ZnLiCsGeP4 [#82] by r2SCAN+rVV10 => magnetic moment per atom 0.00 μB per atom
CsCuSnS3 [I-4m2] by r2SCAN+rVV10 => magnetic moment per atom 0.00 μB per atom